Computed values

Calculations on SrAl2PbO6 (space group R32) with r²SCAN yield a cell volume per atom of 10.7 Å^3/atom.